Crystal, System, Method, Remark, Smallest distance between an cobalt atom and any copper atom [Å], q_Bader(Co solute) [e], Extra boundary-normal displacement of the grains compared with the clean boundary (positive = expansion) [Å], Moment on the Co solute atom [Bohr magnetons]
Co at the Σ13 (320)[001] symmetric tilt grain boundary in fcc Cu, "substituting for Cu, 1.45 solute atoms per nm²", r²SCAN, the solute's site lies off the boundary plane, 2.64, 0.26, 0.01, 1.95